Computed values

DFT (PBEsol) predicts that HfZrO<sub>4</sub> in Pmmm, No. 47 has a density of 7.369 g/cm³, a mean distance to the nearest neighbour of 2.082 Å, a lattice constant a of 3.220 Å, a lattice constant b of 6.833 Å, a lattice constant c of 6.835 Å and a mean distance from Zr to its 6 nearest neighbours of 2.093 Å. DFT (PBEsol) predicts that Al<sub>3</sub>SbAs<sub>2</sub> in P3m1, No. 156 has a density of 3.914 g/cm³ and a mean distance from Al to its 4 nearest neighbours of 2.532 Å.